Task: estimate the transition-state theory on rev-vdW-DF2//r²SCAN+rVV10 (no better than guessing on published processes) result for the initial uptake of Mo(CO)6 after the inhibitor 1-octanethiol (100 Pa; a full layer wherever it stays) on bare Mo(110) vs. amorphous Si3N4, NH2 and NH densities 4.3 and 4.3 nm⁻² (p_precursor = 10 Pa) (remark: this method missed its lab check on sticking probabilities; first steps on ideal surfaces, not a film's selectivity; one patch of a glass that a learned potential made; the slab has a lower form; this approach missed its lab check on selectivity; uptake on Mo(110) is rough).
Answer: orders of magnitude by which uptake on Mo(110) is faster than on Si3N4 at 150 °C -32.2, orders of magnitude by which uptake on Mo(110) is faster than on Si3N4 at 250 °C -26.7 and orders of magnitude by which uptake on Mo(110) is faster than on Si3N4 at 350 °C -22.9